Computed values

transition-state theory on optB88-vdW//r2SCAN+rVV10 predicts that the reaction C6H18NSi2* → CH2* + C5H16NSi2* at a full inhibitor layer of hexamethyldisilazane (bound by SiMe3(NHSiMe3) → Si2C6H18N* + ½ H2; 2.0 per nm²) on bare W(110) (1.48 nm² cell) (remark: r2SCAN+rVV10 missed its lab check on layers' densities and losses; some of the layer's molecules broke further as it was packed; the products may lie far above their lowest places; with estimated vibrations) has a log10 of the reverse rate constant in s⁻¹ (250 °C) of 10.8.

transition-state theory on r2SCAN+rVV10 predicts that the reaction Hf(NMe2)4 → C8H23HfN4* + H* (by C-H scission; Hf(NMe2)4 = tetrakis(dimethylamido)hafnium) at a full inhibitor layer of butanethiol (bound by BuSH → C4H9S* + ½ H2; 5.9 per nm²), less one molecule per cell, on clean copper (100) surface (in-plane cell area 1.01 nm², pressure of the gas 10 Pa) (remark: not checked against measurements; a higher saddle may lie on the way; a product has no bond to the surface, and might desorb; the reference layer relaxed to a lower form; with estimated vibrations) has a log10 of the reverse rate constant in s⁻¹ (250 °C) of -8.0.

transition-state theory on rev-vdW-DF2//r2SCAN+rVV10 gives the reaction Ru(EtCp)2 → C14H17Ru* + H* (by C-H scission, on the surface's metal atoms; Ru(EtCp)2 = bis(ethylcyclopentadienyl)ruthenium) at a full inhibitor layer of (dimethylamino)dimethyl(octyl)silane (bound by SiMe2(nOct)(NMe2) → SiC12H28N* + ½ H2; 1.1 per nm²) on bare TiN(100) slab (in-plane cell area 1.78 nm², pressure of the gas 10 Pa) (remark: not checked against measurements; with estimated vibrations) a log10 of the reverse rate constant in s⁻¹ (250 °C) of 12.1 and a log10 of the reaction probability per collision (250 °C) of -16.7.

transition-state theory on optB88-vdW//r2SCAN+rVV10 gives the reaction Ru(PhEt)(Et-chd) → Ru(PhEt)* + Et-chd (Ru(PhEt)(Et-chd) = (1-ethyl-1,4-cyclohexadiene)(ethylbenzene)ruthenium) on amorphous Al₂O₃ with no terminating surface groups (in-plane cell area 1.11 nm², pressure of the gas 10 Pa) (remark: r2SCAN+rVV10 missed its lab check on sticking probabilities; a higher saddle may lie on the way; a lower path may exist; crowded by its periodic images; one patch of a glass that a learned potential made; the saddle may be that of another motion) a log10 of the reverse rate constant in s⁻¹ (250 °C) of 6.1 and a log10 of the reaction probability per collision (250 °C) of -1.9.

transition-state theory on r2SCAN+rVV10 predicts that the reaction RuCp2 → C10H9Ru* + H* (by C-H scission, and then H2O leaves to the gas, taking the surface's OH with it; RuCp2 = bis(cyclopentadienyl)ruthenium) on amorphous MoO₃ with an OH density of 4.1 nm⁻², as a model of native Mo oxide (in-plane cell area 1.46 nm², pressure of the gas 10 Pa) (remark: this method missed its lab check on sticking probabilities; a lower path may exist; a spin crossing wasn't calculated; a structure isn't fully relaxed; from a constrained structure, not a true saddle; its electronic state is in doubt; one patch of a glass that a learned potential made; the path was followed in a higher electronic state; with estimated vibrations) has a log10 of the reverse rate constant in s⁻¹ (250 °C) of -1.7 and a log10 of the reaction probability per collision (250 °C) of -8.5.

transition-state theory on optB88-vdW//r2SCAN+rVV10 gives the reaction RuO4 → RuO3* + O* at a full inhibitor layer of 1-octanethiol (bound by OctSH → C8H17S* + ½ H2; 5.7 per nm²), less one molecule per cell, on bare Ru(0001) (1.57 nm² cell, gas at 10 Pa) (remark: not checked against measurements; from a constrained structure, not a true saddle; the reference layer relaxed to a lower form; with estimated vibrations) a log10 of the reverse rate constant in s⁻¹ (250 °C) of 12.2.

transition-state theory on HSE06-D3(BJ)//r2SCAN+rVV10 gives the reaction N-H* + MoCl5 → N-MoCl4* + HCl at a full inhibitor layer of phenol (bound by phenol → C6H5O* + H*; 1.7 per nm²), less one molecule per cell, on amorphous Si3N4 with 4.3 NH2 and 4.3 NH per nm² (1.16 nm² cell, gas at 10 Pa) (remark: not checked against measurements; its edge-sharing tetrahedra may be unusually reactive; one patch of a glass that a learned potential made; the slab has a lower form; with estimated vibrations) a log10 of the reverse rate constant in s⁻¹ (400 °C) of 8.7 and a log10 of the reaction probability per collision (400 °C) of 0.0.

transition-state theory on rev-vdW-DF2//r2SCAN+rVV10 gives the reaction MoO2Cl2 → MoO2Cl* + Cl* at a full inhibitor layer of (dimethylamino)trimethylsilane (bound by SiMe3(NMe2) + H* → SiC3H9* + C2H7N; 3.1 per nm²) on monoclinic HfO₂(1̄11) hydroxylated to 2.3 OH/nm² at terminal sites and 2.3 OH/nm² at bridging sites (in-plane cell area 1.31 nm², pressure of the gas 10 Pa) (remark: not checked against measurements; from a constrained structure, not a true saddle; in the adsorbed product the ligand only bridges to the surface; the top may be a constrained point on the way into the layer; the top of the way in, as none of the reaction's own was located; with estimated vibrations) a log10 of the reverse rate constant in s⁻¹ (400 °C) of 6.1.

transition-state theory on optB88-vdW//r2SCAN+rVV10 predicts that the reaction Mo(CO)6 → Mo(CO)5* + CO* at a full inhibitor layer of 2,2,6,6-tetramethyl-3,5-heptanedione (enol) (bound by Hthd → C11H19O2* + ½ H2; 1.3 per nm²) on clean molybdenum (110) surface (in-plane cell area 1.54 nm², pressure of the gas 10 Pa) (remark: not checked against measurements; from a constrained structure, not a true saddle; the rate leaves out the wait in a deeper state, so may be far too fast; the top may be a constrained point on the way into the layer; with estimated vibrations) has a log10 of the reverse rate constant in s⁻¹ (250 °C) of -20.5 and a log10 of the reaction probability per collision (250 °C) of -2.4.

transition-state theory on rev-vdW-DF2//r2SCAN+rVV10 predicts that the reaction MoH2(C5H5)* + H2 → MoH3(C5H5)* + H* (with that H on an atom that held the fragment) on amorphous WO3 with 4.1 OH per nm² (a model of tungsten's native oxide), carrying the product of O-H* + MoCp2H2 → O-MoH2(C5H5)* + CpH (in-plane cell area 1.46 nm², pressure of the gas 10 Pa) (remark: not checked against measurements; a higher saddle may lie on the way; an unconfirmed saddle; its electronic state is in doubt; one patch of a glass that a learned potential made) has a log10 of the reverse rate constant in s⁻¹ (250 °C) of 4.7.

transition-state theory on optB88-vdW//r2SCAN+rVV10 predicts that the reaction N-H* + MoO2Cl2 → N-MoO2Cl* + HCl on (2×1)-reconstructed Si(100) with each dimer capped by one NH₂ and one H (NH₂ groups all on the same side of the row) (in-plane cell area 1.18 nm², pressure of the gas 10 Pa) (remark: r2SCAN+rVV10 missed its lab check on sticking probabilities; the adsorbed by-product has given its proton to another atom) has a log10 of the reverse rate constant in s⁻¹ (250 °C) of 10.4.